Simulation summary

Calculations on a complex of Sr incorporated on the Hf sublattice and S incorporated on the O sublattice (Sr_{Hf}–S_{O}) in monoclinic HfO2 with HSE06 (remark: S_O–Sr_Hf(+4) may not be converged) yield a defect magnetic moment μ in the q = +4 state of 0 Bohr magnetons.

Calculations on a complex of substitutional O and substitutional B (O_{C}–B_{C}) in cubic diamond (C) with HSE06 (remark: another spin is within 0.1 eV) yield a defect magnetic moment μ in the q = -1 state of 0 Bohr magnetons.

Calculations on a Cu interstitial (Cu_{i}) in alpha-Al2O3 with HSE06 (remark: the host may rearrange around Cu_i(-1)) yield a defect magnetic moment μ in the q = -1 state of 0 Bohr magnetons.

Calculations on a complex of C incorporated on the O sublattice and C incorporated on the O sublattice (C_{O}–C_{O}) in α-quartz O2Si with HSE06 (remark: C_O–C_O(-2) has rearranged away from the named sites) yield a defect magnetic moment μ in the q = -2 state of 0 Bohr magnetons.